First-principles data

Formula; Space group; Functional; Result
TaCu3; P-6m2; PBEsol; "orientationally averaged ρλ figure of merit 8.364 10⁻¹⁶ Ω m²; basal-plane ρλ 7.203 10⁻¹⁶ Ω m²; bulk resistivity × MFP, c direction 12.34 10⁻¹⁶ Ω m²; ν_VRH 0.385; polycrystalline P-wave velocity 4.314 km/s; shear sound speed (polycrystalline) 1.864 km/s"
RuTi2; P-3m1; PBEsol; "orientationally averaged ρλ figure of merit 10.99 10⁻¹⁶ Ω m²; basal-plane ρλ 10.24 10⁻¹⁶ Ω m²; bulk resistivity × MFP, c direction 12.89 10⁻¹⁶ Ω m²"
InZnAuBa; R3m; PBEsol; "orientationally averaged ρλ figure of merit 16.54 10⁻¹⁶ Ω m²; basal-plane ρλ 14.86 10⁻¹⁶ Ω m²; bulk resistivity × MFP, c direction 21.39 10⁻¹⁶ Ω m²; ν_VRH 0.328; polycrystalline P-wave velocity 3.044 km/s; shear sound speed (polycrystalline) 1.539 km/s"
Ni2RuMo; I-4m2; PBEsol; "orientationally averaged ρλ figure of merit 9.290 10⁻¹⁶ Ω m²; basal-plane ρλ 10.28 10⁻¹⁶ Ω m²; bulk resistivity × MFP, c direction 7.793 10⁻¹⁶ Ω m²; ν_VRH 0.323; polycrystalline P-wave velocity 6.370 km/s; shear sound speed (polycrystalline) 3.260 km/s"
LaCaTeSe; R3m; PBEsol; "orientationally averaged ρλ figure of merit 21.85 10⁻¹⁶ Ω m²; basal-plane ρλ 20.12 10⁻¹⁶ Ω m²; bulk resistivity × MFP, c direction 26.40 10⁻¹⁶ Ω m²; ν_VRH 0.271; polycrystalline P-wave velocity 4.149 km/s; shear sound speed (polycrystalline) 2.325 km/s"
Al3Zn; I4/mmm; r2SCAN; "orientationally averaged ρλ figure of merit 5.515 10⁻¹⁶ Ω m²; basal-plane ρλ 5.420 10⁻¹⁶ Ω m²; bulk resistivity × MFP, c direction 5.715 10⁻¹⁶ Ω m²; ν_VRH 0.331; polycrystalline P-wave velocity 5.913 km/s; shear sound speed (polycrystalline) 2.974 km/s"
ZnV3; P4/mmm; PBEsol; "orientationally averaged ρλ figure of merit 8.270 10⁻¹⁶ Ω m²; basal-plane ρλ 7.224 10⁻¹⁶ Ω m²; bulk resistivity × MFP, c direction 11.64 10⁻¹⁶ Ω m²; ν_VRH 0.352; polycrystalline P-wave velocity 5.992 km/s; shear sound speed (polycrystalline) 2.867 km/s"
AuZr2Mg; P4mm; PBEsol; "orientationally averaged ρλ figure of merit 17.65 10⁻¹⁶ Ω m²; basal-plane ρλ 17.98 10⁻¹⁶ Ω m²; bulk resistivity × MFP, c direction 17.02 10⁻¹⁶ Ω m²; ν_VRH 0.305; polycrystalline P-wave velocity 4.045 km/s; shear sound speed (polycrystalline) 2.144 km/s"